Computed values

Formula  Space group  Method  Result
Ge3I4Br2  #14  r²SCAN+D4  Wulff shape elongation 1.08; flatness of the minimum-surface-energy crystal shape 1.87; fraction of the Wulff shape covered by the predominant {hkl} family 42 %; sphericity of the Wulff shape 0.86
GaAl5O9  P3c1  r2SCAN meta-GGA  G 152 GPa; tensile modulus 380 GPa
Bi7Cu8Au(P2Se6)8  C2  HSE06+D3  mass density 5.78 g/cm³; decomposition energy (negative if stable) 10 meV/atom
Sc3SbAs  #129  DFT (PBEsol)  G 42 GPa; tensile modulus 107 GPa